Q: What does PET-OMAD-S (machine-learned potential) give for MgCdGe (space group F-43m)?
A: The B0 is 54 GPa.

Q: What does PET-OMat-S (machine-learned potential) give for Ag9Cu (space group C2/m)?
A: The B0 is 90 GPa.

Q: What does MACE-MPA-0+D3(BJ) (machine-learned potential) give for MgGeO3 (space group P21/m)?
A: The B0 is 63 GPa.
In the lab, MgGeO3 (ilmenite, R-3) shows a bulk modulus of 187 GPa (cubic-anvil XRD).

Q: What does DFT-HSE06 give for Ca2Au3Ga (space group R-3m) (fixed Ca2Pd3Ga cell)?
A: The B0 is 121 GPa.

Q: What does DFT-r2SCAN give for Sc3Ni4Zn2 (space group C2/m) (fixed Sc3Pd4Zn2 cell)?
A: The B0 is 53 GPa.

Task: estimate the PET-OMat-S (machine-learned potential) result for Pt2Pb3Se3Te2 (space group R-3m).
Answer: B0 60 GPa

Task: estimate the DFT-r2SCAN result for NbPt (space group R-3m).
Answer: B0 231 GPa

Task: estimate the MACE-MPA-0 (machine-learned potential) result for Zr4InBi (space group Cmmm).
Answer: B0 97 GPa